{"formula": "tetragonal Fr5AuBr4", "sg": "I4/mmm", "xc": "PBEsol", "mh* (harmonic average over directions) [m0]": 0.643, "Hill shear modulus [GPa]": 5.19, "Hill-averaged Young's modulus [GPa]": 13.58, "elastic constant C11 [GPa]": 18.63, "elastic constant C12 [GPa]": 13.66}
{"formula": "tetragonal MgTiNi2Bi2", "sg": "I-42d", "xc": "PBEsol", "remark": "doubtful: the gap is so narrow that the bands may be inverted", "mh* (harmonic average over directions) [m0]": 0.611}
{"formula": "Ca3V2O8", "sg": "R-3m", "xc": "PBEsol", "remark": "doubtful", "mh* (harmonic average over directions) [m0]": 1.944}
{"formula": "Ge3AsP2", "sg": "C2/m", "case": "sheet, 1 layer", "xc": "r2SCAN+D3(BJ)", "mh* (harmonic average over directions) [m0]": 1.217}
{"formula": "cubic strontium nitride fluoride", "sg": "Fd-3m", "xc": "r2SCAN+D4", "remark": "doubtful", "mh* (harmonic average over directions) [m0]": 5.611}
{"formula": "triclinic ZnPS3", "sg": "P-1", "case": "isolated sheet, 1L", "xc": "LDA", "remark": "doubtful", "mh* (harmonic average over directions) [m0]": 0.843}
{"formula": "orthorhombic Ca2Zn2SO3", "sg": "Pmm2", "xc": "WC", "mh* (harmonic average over directions) [m0]": 0.477}
{"formula": "orthorhombic Zr4Ti3SnO16", "sg": "Pmm2", "xc": "PBEsol", "mh* (harmonic average over directions) [m0]": 2.534, "highest Gamma-point phonon wavenumber of the calculated cell [1/cm]": 817.7}
{"formula": "tetragonal zinc cyanamide", "sg": "I-42d", "xc": "r2SCAN", "remark": "doubtful", "mh* (harmonic average over directions) [m0]": 1.710}
{"formula": "Pb2TiSnO6", "sg": "I4mm", "xc": "PBEsol", "mh* (harmonic average over directions) [m0]": 0.612, "highest Gamma-point phonon wavenumber of the calculated cell [1/cm]": 779.6}
{"formula": "NaAlSnPbO6", "sg": "R3", "xc": "HSE06", "mh* (harmonic average over directions) [m0]": 2.955, "enthalpy of mixing ΔH_mix from the R3 end members NaAlPb2O6 and NaAlSn2O6 [meV atom⁻¹]": -7.526}
{"formula": "orthorhombic AuGaTe2", "sg": "Ibam", "case": "isolated sheet, 2 layers thick", "xc": "r2SCAN+D3(BJ)", "mh* (harmonic average over directions) [m0]": 0.235}
{"formula": "monoclinic TaNb3N4O4", "sg": "C2", "xc": "OFR2", "mh* (harmonic average over directions) [m0]": 0.506, "enthalpy of mixing ΔH_mix from the I41md end members TaNO and NbNO [meV atom⁻¹]": 0.106}
{"formula": "monoclinic ZrSn2S2Se4", "sg": "Cm", "xc": "r2SCAN+D3(BJ)", "remark": "doubtful", "mh* (harmonic average over directions) [m0]": 0.415}
{"formula": "orthorhombic RbSr2BiO5", "sg": "Immm", "xc": "r2SCAN+D3(BJ)", "remark": "doubtful", "mh* (harmonic average over directions) [m0]": 2.596}
{"formula": "orthorhombic Bi2S2Se", "sg": "Immm", "xc": "LDA", "remark": "doubtful", "mh* (harmonic average over directions) [m0]": 0.301}